Simulation summary

Mg on Ga's site in Ga7AlAs8 (space group F-43m) (site 24g at 0.0 0.25 0.25) was studied in hybrid DFT (HSE06), where its transition level above valence band (0/-1) equals 0.04 eV and its transition level below conduction band (0/-1) equals 1.43 eV.
the (01-12) CdS surface (space group R3m, rhombohedral) (a half layer of S termination above Cd and Cd, from the bulk band edges) was studied in hybrid DFT (HSE06), where its electron affinity equals 4.8 eV. In the lab, CdS (P63mc) shows an electron affinity of 4.5 eV (n-type).
P on Si's site in Ag2ZnSiS4 (space group Pc) (in the growth that favours it most) was studied in r²SCAN with HSE06 band edges (remark: further charges may be stable), where its formation energy with Fermi level in mid gap equals 0.87 eV.
The point defect H_i in TlSbP2S6 (space group P21, monoclinic) (growth conditions giving the lowest defect formation energy) was studied in r²SCAN+rVV10 with HSE06 band edges (remark: further charges may be stable), where its formation energy with Fermi level in mid gap equals 1.20 eV.
Within r²SCAN+rVV10, TaPd2Se3 (space group P21/m, monoclinic) is found to have a layer strain when freed of -0.2 %, a layer spacing in the crystal of 6.27 Å and a shortest contact between layers of 3.39 Å.
Within r²SCAN with HSE06 band edges, Nb on Hf's site in Hf3GeO8 (space group I-42m) (site 4d at 0 0.5 0.25) (remark: further charges may be stable) is found to have a unpaired electrons (charge +1) of 0.00, a unpaired electrons (charge 0) of 1 and a unpaired electrons (charge -1) of 2.
Within r²SCAN with HSE06 band edges, the point defect Cd_Ag in KAg5S3 (space group P-62c, hexagonal) (Wyckoff site 6h, x = 0.36, y = 0.36, z = 0.25, growth conditions giving the lowest defect formation energy) is found to have a formation energy with Fermi level in mid gap of 0.44 eV.
the (101) La7GdO12 surface (space group I212121, orthorhombic) (La termination above LaGdO6, from the bulk band edges) was studied in DFT (r2SCAN), where its electron affinity equals 0.6 eV.